First-principles data

## CuAu-type CuGaTe2
HSE results
calculated least direct gap: 0.73 eV
density: 5.84 g/cm³
energy above competing phases: 10 meV/atom
lab value: CuGaTe2 (chalcopyrite, I-42d): band gap 1.24 eV, density 5.99 g/cm³

## Cs3ErF6 (cesium erbium fluoride) (No. 12)
r²SCAN+rVV10 results
remark: 4f moments left out
net magnetic moment: 0.00 μB per atom

## intermetallic Zr3Ag4 (No. 139)
r²SCAN results
shear modulus: 48 GPa
Young's modulus: 127 GPa

## AgTe5 (silver telluride) (No. 2)
r²SCAN+rVV10 results
density: 6.98 g/cm³
energy above competing phases: 47 meV/atom
cohesive energy: 2.59 eV/atom
states at Fermi level: 0.31 per eV per atom

## ordered Mg0.8Zn0.2Se (No. 160)
DD-r²SCANH with spin-orbit coupling results
calculated band gap: 3.66 eV

## ZnIn2SnO6 (zinc indium tin oxide) (No. 146)
MPB, on r²SCAN with the gap of HSE06 results
least pitch of two waveguides at 450 nm: 762 nm

## RbZnCl3 (rubidium zinc chloride) (No. 36)
r²SCAN+rVV10 results
shear modulus: 7 GPa
Young's modulus: 17 GPa

## GeO8Ti3 (No. 21)
HSE results
lattice thermal conductivity in its best direction at 300 K by the Boltzmann equation in HSE06: 13.24 W/(m K)